Q: What does HSE06 give for Al_Zr-Cl_O in monoclinic ZrO2 (remark: the host may rearrange around Al_Zr–Cl_O(+4); the host may rearrange around Al_Zr(+1); the host may rearrange around Cl_O(+3))?
A: The complex binding energy for Fermi level at the host's own trapped hole's level (energy released on pairing) is 2.04 eV.